Computed values

* Nb4MoS8 (space group P63/mmc): r²SCAN compression modulus 94 GPa
* VFe4Co (space group P4/mmm): r²SCAN compression modulus 166 GPa
* KHCO2 (potassium formate) (space group Cmcm): r²SCAN compression modulus 23 GPa
* NbCo2Zn (space group Fm-3m): r²SCAN compression modulus 179 GPa
* NiAuF (space group Pmn21): r²SCAN compression modulus 67 GPa
* ilmenite-type CuVO3 (space group R-3): r²SCAN compression modulus 168 GPa
* CaCo2GeSi (space group I4mm): r²SCAN compression modulus 112 GPa
* Ir2Cu3Zn3 (space group Pmmm): r²SCAN compression modulus 190 GPa
* Ba2CuO2Cl (space group R-3m): r²SCAN compression modulus 47 GPa
* Sr2CaTe3 (space group P-3m1): r2SCAN+rVV10 compression modulus 38 GPa
* Zr2TaS6 (space group C2/m): r2SCAN+rVV10 compression modulus 41 GPa
* Hf2MoZn (space group P4/mmm): r²SCAN compression modulus 144 GPa
* Pt9In2Sn (space group P4/mmm): r²SCAN compression modulus 220 GPa
* ScGaAl (space group P63/mmc): r²SCAN compression modulus 91 GPa
* GdSnO (space group P4/nmm): r²SCAN compression modulus 76 GPa
* MnTa4C2S4 (space group P2/m): r²SCAN compression modulus 123 GPa
* CaPtGa5 (space group P4/mmm): r²SCAN compression modulus 76 GPa
* BaNiF4 (barium nickel fluoride) (space group Cmc21): r2SCAN+U compression modulus 63 GPa
* C12H32Cl2MgN4O6 (space group P-1): r2SCAN+rVV10 compression modulus 14 GPa
* VFeRuGe (space group F-43m): r²SCAN compression modulus 212 GPa
* W3Mo3Al2 (space group R32): r²SCAN compression modulus 251 GPa
* Sc3Zr4Al (space group Immm): r²SCAN compression modulus 79 GPa
* Zr5GaBi3 (space group P63/mcm): r²SCAN compression modulus 109 GPa
* LaCu7O12 (space group Im-3): r²SCAN compression modulus 202 GPa
* Ta2Sb2S7 (space group Imm2): r2SCAN+rVV10 compression modulus 25 GPa
* Ti5MoZn4 (space group P4/mmm): r²SCAN compression modulus 125 GPa
* BaAg4Al6 (space group P-6m2): r²SCAN compression modulus 78 GPa
* CaAuF5 (space group P-1): r²SCAN compression modulus 23 GPa
* HfPd5 (space group Cmmm): r²SCAN compression modulus 185 GPa
* Be2PH (space group Pm): r²SCAN compression modulus 77 GPa
* Ru3CuAl4 (space group Pmmm): r²SCAN compression modulus 197 GPa
* Y4Pd12P (space group Im-3m): r²SCAN compression modulus 142 GPa